Formula & System & Functional & Remark & Silicon-hydrogen bond length, charge state +1 [Å] & ν̃_harm(Si-H), charge state +1 [1/cm] & Anharmonic Si–H stretch-mode frequency at charge state +1 [1/cm] & Si-D stretch frequency in the harmonic approximation, charge state +1 [1/cm] & Anharmonic Si-deuterium stretching vibrational frequency in the +1 charge state [1/cm] \\
\hline
oxygen vacancy with incorporated hydrogen near the interface between amorphous HfO$_{2}$ and the amorphous SiO$_{2}$ beneath it & a-SiO$_{2}$ side of interface 1, d = 5.5 Å & r2SCAN & one site in one model; this method missed its lab check & 1.449 & 2432 & 2376 & 1750 & 1721 \\